We ran the study of a defect (r2SCAN, against HSE06's band edges) on V on Ga's site in Ga3AlP4 (I-42m) and found that its E_form (mid-gap Fermi level, growth conditions favoring the defect) is 1.46 eV and its formation energy of the defect on its preferred site (Fermi level at midgap, most favourable chemical potentials) is 1.45 eV.
When Zn at the Ga position (Zn_Ga) in monoclinic CdCuGaS3 (Cm) is calculated with the study of a defect (r2SCAN, against HSE06's band edges), the E_form (mid-gap Fermi level, growth conditions favoring the defect) is -0.02 eV and the formation energy of the defect on its preferred site (Fermi level at midgap, most favourable chemical potentials) is -0.02 eV.
We ran the study of a defect (r2SCAN, against HSE06's band edges) on Co at the vanadium position (Co_V) in t-LaO4V and found that its E_form (mid-gap Fermi level, growth conditions favoring the defect) is 1.44 eV.
We ran the study of a defect (r2SCAN, against HSE06's band edges) on interstitial S in GeSi3 (P-4m2) and found that its E_form (mid-gap Fermi level, growth conditions favoring the defect) is 2.79 eV and its interstitial formation energy at mid-gap (elemental reference) is 1.65 eV.
We ran the study of a defect (r2SCAN, against HSE06's band edges) on Zn in an interstitial position (Zn_i) in cubic Cu3Sb4Sm3 (I-43d) and found that its E_form (mid-gap Fermi level, growth conditions favoring the defect) is 2.30 eV and its interstitial formation energy at mid-gap (elemental reference) is 2.04 eV.
When Mg at the In position (Mg_In) in orthorhombic AgInS2 (Pna2_1) is calculated with the study of a defect (r2SCAN, against HSE06's band edges), the E_form (mid-gap Fermi level, growth conditions favoring the defect) is 0.46 eV.
When Ni in an interstitial position (Ni_i) in cubic Hg3S4Zn (P-43m) is calculated with the study of a defect (r2SCAN+rVV10, against HSE06's band edges), the E_form (mid-gap Fermi level, growth conditions favoring the defect) is 1.09 eV and the interstitial formation energy at mid-gap (elemental reference) is 0.55 eV.
When Rh at the Te position (Rh_Te) in orthorhombic O4SeTe (Ima2) is calculated with the study of a defect (r2SCAN, against HSE06's band edges), the E_form (mid-gap Fermi level, growth conditions favoring the defect) is 1.86 eV.
We ran the study of a defect (r2SCAN, against HSE06's band edges) on interstitial Ni in rock-salt CaO (Fm-3m) and found that its E_form (mid-gap Fermi level, growth conditions favoring the defect) is 4.91 eV and its interstitial formation energy at mid-gap (elemental reference) is 4.91 eV.
When Cl in an interstitial position (Cl_i) in monoclinic Bi2O7Si2 (C2/m) is calculated with the study of a defect (r2SCAN, against HSE06's band edges), the E_form (mid-gap Fermi level, growth conditions favoring the defect) is 2.30 eV and the interstitial formation energy at mid-gap (elemental reference) is 1.06 eV.
We ran the study of a defect (r2SCAN, against HSE06's band edges) on Fe in an interstitial position (Fe_i) in trigonal O6Sn2Zr (P-31m) and found that its E_form (mid-gap Fermi level, growth conditions favoring the defect) is -0.07 eV and its interstitial formation energy at mid-gap (elemental reference) is -0.16 eV.
When N vacancy in alpha-NaFeO2-type SrHfN2 (R-3m) is calculated with the study of a defect (r2SCAN, against HSE06's band edges), the E_form (mid-gap Fermi level, growth conditions favoring the defect) is -0.95 eV.
When Ni in an interstitial position (Ni_i) in tetradymite-type Bi2SeTe2 (R-3m) is calculated with the study of a defect (r2SCAN+rVV10, against HSE06's band edges), the E_form (mid-gap Fermi level, growth conditions favoring the defect) is 0.93 eV and the interstitial formation energy at mid-gap (elemental reference) is 0.90 eV.
When Ge at the Sb position (Ge_Sb) in cubic AlIn7Sb8 (F-43m) is calculated with the study of a defect (r2SCAN+rVV10, against HSE06's band edges), the E_form (mid-gap Fermi level, growth conditions favoring the defect) is 0.31 eV and the formation energy of the defect on its preferred site (Fermi level at midgap, most favourable chemical potentials) is 0.31 eV.
We ran the study of a defect (r2SCAN+rVV10, against HSE06's band edges) on Hg on Al's site in GaAl3Sb4 (P-43m) and found that its E_form (mid-gap Fermi level, growth conditions favoring the defect) is 0.54 eV.
We ran the study of a defect (r2SCAN, against HSE06's band edges) on Pd on Ti's site in TiGeO4 (Cmmm) and found that its E_form (mid-gap Fermi level, growth conditions favoring the defect) is 1.00 eV.